Computed values

FeAlSi (I4mm); r2SCAN (remark: the magnetic order is undecided); largest atomic moment 1.31 μB; magnetisation 0.00 T; size of the spin polarisation at Fermi level 0.00 %; lead of parallel spins over the best other order -4 meV per magnetic atom
monoclinic ZrSe3 (001) on top of monoclinic La2Si2O7 (011); r2SCAN+rVV10 with HSE06 band edges; valence offset (film less substrate) 0.195 eV; conduction offset (film less substrate) -5.81 eV
SnO on Mo0.5W0.5Se2; r2SCAN+rVV10 with HSE06 band edges; electron barrier from the lower sheet into the upper 1.47 eV
DyAlCO (P63mc); r2SCAN (remark: 4f levels left out); theoretical band gap 1.6 eV
tetragonal MoO2 (101) deposited on cubic HfO2 (110), coincidence cell 2; r2SCAN+rVV10 with HSE06 band edges (remark: this method failed a lab check: a barrier's change between two metals on one substrate); electron barrier 1.70 eV; hole barrier 3.73 eV
trigonal Pr2O2Se (0001) with a rutile-type RuO2 (101) overlayer, coincidence cell 2; r2SCAN+rVV10; shortest distance across 1.96 Å; interface dipole 1.52 eV
Fm-3m NbN(100) on R3m MoS2(0001); r2SCAN+rVV10 (remark: this method failed a lab check: work of separation); work of separation 0.885 J/m²
P63/mmc Mg(10-10) on F-43m GaSb(110); r2SCAN+rVV10; shortest distance across 2.64 Å; interface dipole -0.744 eV
P4132 Mo3Al2C(110) on Pm-3m Ca3SnO(110); r2SCAN+rVV10; shortest distance across 2.85 Å; interface dipole 2.05 eV
Cu2SnTe3 (100) surface (Imm2); r2SCAN+rVV10; surface energy 0.5 J/m²
WTe2/Mo0.5W0.5S2 heterobilayer; HSE06 with r2SCAN's spin-orbit shift; theoretical lower sheet's gap 2.05 eV; theoretical upper sheet's gap 1.14 eV
Mn5Si3-type Ti5Si3 (10-10) deposited on HfO2 (010) (Pbca); r2SCAN+rVV10 with HSE06 band edges (remark: this method failed a lab check: a barrier's change between two metals on one substrate); electron barrier 0.943 eV; hole barrier 5.07 eV